Computed values

r2SCAN+rVV10 predicts that the reaction EtSH → SEt* + H* (by S-H scission, opening one of the surface's Si-O bonds; EtSH = ethanethiol) on amorphous SiO<sub>2</sub> with 4.1 OH/nm² (1.45 nm² cell) (remark: this method missed its lab check on barriers; a lower path may exist; one patch of a glass that a learned potential made; the slab has a lower form) has an activation barrier from the adsorbed state of 1.77 eV and a transition-state energy relative to the separated reactants of 0.97 eV.

rev-vdW-DF2//r2SCAN+rVV10 predicts that the etch step (*Si)3SiH + NH3(g) → (*Si)2SiH(NH2) + *SiH (NH3 breaking the Si-Si back bond) on Si(111) with every top Si atom bearing a single H (1.15 nm² cell) (remark: r2SCAN+rVV10 missed its lab check on barriers) has an activation energy from the adsorbed state of 1.74 eV, a transition-state energy relative to the separated reactants of 1.63 eV, an activation energy of the reverse reaction of 0.97 eV and an overall energy barrier (largest energy rise from any state to any later state) of 1.74 eV.